Simulation summary

hybrid DFT (HSE06) gives a near-interface V_O at the 4H-SiC(11̄00)/SiO₂ interface (site in the amorphous SiO₂ film, 1.3 Å off interface 1, CN = 2 (Si)) (remark: one site in one model; one charge is only metastable; its rebonding leaves an atom further out short of a bond; not converged with the cell's size; this method missed its lab check; includes rebonding) a ΔQ = (Σ mi ΔR_i²)^½ between charge states +2 and 0 of 9.5 amu^½ Å. r2SCAN+rVV10 gives a 4-atom Nb cluster on bare TiN(111), ending in Ti (lowest form found, unreacted with the surface) (remark: this method missed its lab check; the slab's magnetism may be an artefact) a per-atom energy with the bulk metal as zero of 0.79 eV, a cohesive energy per atom of the adsorbed cluster, including its bonding to the surface, vs. free atoms (positive = bound) of 5.97 eV and a binding energy relative to separate adsorbed clusters of 2 and 2 atoms (positive if bound) of 0.79 eV. ωB97M-V/SMD//B3LYP-D4 gives the aqueous cleavage of the Si-H bond of SiH(SiH3)2-H (a cluster model of silicon) by F⁻ (6 further explicit waters, etchant at 1 mol/L, an alternative to the lowest path found, direct path with no adduct) (remark: this method missed its lab check) a free energy of activation ΔG_act (25 °C, max. rise from reactants or any prior minimum) of 115.8 kJ mol⁻¹. DFT (r2SCAN) predicts that rhombohedral germanium telluride [R3m] (polar rhombohedral structure, in hydrostatic tension) has a shortest Ge–Te bond length at peak stress among bonds present in the unstrained crystal of 2.82 Å and a max. Ge-Te interatomic distance at max. stress (zero-strain neighbor list) of 3.65 Å. r2SCAN-D4//ωB97X-D3(BJ) predicts that the gas-phase dissociation IrCp(CO)(NCMe) → IrCp(CO) + MeCN (NCMe: acetonitrile) (remark: not checked against measurements; a ground state's spin is unsure) has a 0 K bond dissociation energy of 1.87 eV. HSE06 on r2SCAN geometries gives an O atom (neighbours In at 2.06 Å (which has 6 O), In at 2.09 Å (6 O), In at 2.16 Å (6 O); 3.84 Å from the defect) at an O vacancy holding one H (charge -1; as H on metal; the missing O was bonded to 1 In and 3 Zn; nearest metals In at 1.6 Å, Zn at 2.0 Å, Zn at 2.0 Å, Zn at 2.2 Å and Zn at 3.1 Å) in amorphous indium gallium zinc oxide with an atomic ratio of In:Ga:Zn = 2:1:3 (remark: such values missed their lab check; a learned potential made the glass; it may ionize in a larger cell; metals trap two of the electrons, and in HSE06 such forms are almost never as stable as charge +1) a ¹⁷O NMR quadrupolar coupling parameter C_Q of 4.25 MHz and a ηQ of 0.83. DD-PBE0 on HSE06 geometries predicts that Al-site Co (CoAl) in alpha-alumina (charge -2, spin 1, about C3 symmetry, nucleus: Al with 6 O at 1.78 to 2.00 Å, 3.56 Å from the atom with the most spin, mean of 3 alike) (remark: the isotropic part lacks core polarization) has an isotropic ²⁷Al HFCC of 0.64 MHz and an axial part b of the aluminum-27 hyperfine interaction (A∥ = A_iso + 2b) of 0.42 MHz. r2SCAN+rVV10 gives a surface Si atom (bonded to 2 Si, and to O of the adsorbate; 0.3 Å above the adsorbate-free surface's top heavy atom) beside reacted MoO2Cl2 (split into ClMoO2 (on Si) and Cl (on Si)) on bare Si(111), with adatoms and rest atoms (2×2) (surface coverage 0.65 nm⁻²) (remark: the real surface's full reconstruction is left out; other products may be lower) a minimum Si–Si bond length of 2.38 Å, a longest Si–Si bond of 2.51 Å and a Si–O bond length to the adsorbate of 1.66 Å.